{"formula": "CsTlPuO4", "sg": "Imma", "xc": "r2SCAN+U", "magnitude of the Pu spin magnetic moment with spin-orbit coupling [μB]": 1.78}